| Formula | System | Method | Remark | Result |
|---|---|---|---|---|
| Bi2Sb4SeTe8 | neutral Se antisite on the Sb site (SeSb) (site 3 of 4) in a sheet, 30-atom supercell, elemental reference states | r2SCAN+D3(BJ)-ATM | doubtful: it includes the strain energy of another functional's geometry | defect formation energy 1.26 eV |
| B20 cobalt monosilicide | Mo dopant on a Co site (MoCo), 1 out of 16 | PBEsol | - | ΔE_sub 2.01 eV |